Calculated properties

* PdMgC (space group P3, trigonal): DFT-r2SCAN heat of formation -0.29 eV atom⁻¹